Simulation summary

## L10 NiFe, biaxial ε∥ = +3%, (110) plane
LDA results
density of states within about 0.2 eV of the Fermi level: 0.823 states/eV per atom
mean Fermi velocity: 3.641 10⁵ m/s
spin polarisation near the Fermi level: -11.32 %
largest spin moment on one atom: 2.316 μB
energy relative to the unstrained cell: 13.60 meV/atom
mean in-plane stress, positive in tension: 6.310 GPa
experiment: unstrained Fe0.5Ni0.5 (alloy, Fm-3m): ordered moment = 2.54 μB (single crystal, for Fe, 300 K, disordered, neutron scattering)

## tetragonal Fe2Ni [I4/mmm, No. 139], I4/mmm before relaxation
PBE results
net magnetic moment: 1.94 μB/atom

## ScB4Al3N8 [Pm]
r2SCAN results
remark: doubtful
hole mass (harmonic mean over directions): 0.929 m_e

## rhombohedral ScGeSbTe4 [R3m, No. 160]
r2SCAN results
remark: doubtful
density of states within about 0.2 eV of the Fermi level: 0.050 states/eV per atom

## orthorhombic Zn5S3SeTe [Imm2, No. 44], biaxial ε∥ = -0.5%, (001) plane
PBEsol results
volume: 21.4 Å³/atom

## rhombohedral RbLiTa2O6 [R3, No. 146], lattice parameters set to KLiTa2O6 values
mBJ results
mean electron effective mass: 0.76 m_e

## tetragonal SrCaTi2O6 [I-42m, No. 121]
PBEsol results
remark: doubtful
mean electron effective mass: 0.82 m_e

## tetragonal RhCuAl4 [P4/mmm, No. 123], at a pressure of 6 GPa
PBEsol results
lattice constant a: 4.155 Å
lattice constant c: 5.409 Å
density: 4.880 g/cm³
mean distance to the nearest neighbour: 2.477 Å
shortest distance from Al to its first shell of neighbours: 2.476 Å
longest distance from Al to its first shell of neighbours: 2.938 Å

## tungsten sulfoselenide (WSeS), 2D sheet
PBE results
lattice constant a: 5.625 Å
mean distance to the nearest neighbour: 2.460 Å
height between the outermost atoms: 3.463 Å

## AgLiTa2S6 [Cmmm]
rev-vdW-DF2 results
volume: 20.0 Å³/atom

## monoclinic GeSi2N4 [P21/m, No. 11], biaxial ε∥ = -0.8%, (001) plane
GFN1-xTB (tight binding) results
volume: 11.7 Å³/atom

## LiPt6Cd [P4/mmm]
PBEsol results
density: 18.03 g/cm³
mean distance to the nearest neighbour: 2.711 Å
lattice constant a: 3.903 Å
lattice constant c: 7.800 Å
mean distance from the Cd site to its 12 nearest neighbours: 2.803 Å